Simulation summary

Formula, Symmetry, Case, expt., Theory, Remark, Result
Ag2 As1 Se3(010), Imm2, 18.0 Å slab, -, hybrid DFT (HSE06), -, density of states within about 0.2 eV of the Fermi level 0.160 states/eV per atom
Al2 La8 S3 Sb2 Se1, C2/m, -, -, HSE12s, doubtful: it includes the strain energy of another functional's geometry, energy of mixing from La4AlSbSe2 and La4AlSbS2 in the P2/m structure 1.257 meV/atom
double perovskite La2CoPtO6, -, "neutral V_O (site 2 of 3), 40-atom supercell, elemental reference states", -, r2SCAN+rVV10, doubtful: it includes the strain energy of another functional's geometry, defect formation energy 3.2 eV
Pt1 Te4 Ti1, P-3m1, "As_Te (next to 3 Ti), substituted fraction x = 1/16", -, r2SCAN+D3(BJ), -, substitution energy 0.5 eV
Lu1 O3 Y1, Cm, -, -, revPBE0, -, theoretical widest gap near the Fermi level 6.491 eV; theoretical gap between filled and empty levels 6.491 eV
Mg3 Zr2(10-11), R-3m, 11.0 Å slab, -, HSE12s, doubtful: it includes the strain energy of another functional's geometry, surface energy 1.3 J/m²
germanium disulphide, P4_2/nmc, "Cd_Ge, substituted fraction x = 1/8", undoped GeS2 (phase not stated): band gap = 3.4 eV, mBJ, -, theoretical widest gap near the Fermi level 1.915 eV; theoretical gap between filled and empty levels 0.000 eV
MgLa2NbO6, R-3, "(11-20) surface, 8.6 Å film", -, DFT (PBEsol), -, surface energy 1.0 J/m²